{"compound": "MgYIr2Ga2 intermetallic", "space_group": "P-3m1, no. 164", "system": "+1% biaxial strain in the (0001) plane", "method": "BLYP", "computed band-gap energy [eV]": 0.0}
{"compound": "Ir3PtAl4 intermetallic", "space_group": "Pmmm, no. 47", "method": "r²SCAN", "formation enthalpy [eV/atom]": -1.0}
{"compound": "MgZn2AsClI2", "space_group": "Pm", "method": "PET-MAD-S 1.6 (machine-learned potential)", "remark": "without LO-TO splitting", "highest optical phonon frequency at Γ [cm-1]": 313}
{"compound": "TlAsF4", "space_group": "C2, no. 5", "method": "SevenNet-l3i5 (machine-learned potential)", "lowest ω_opt(Γ) (< 0 if imaginary) [cm-1]": 36.47}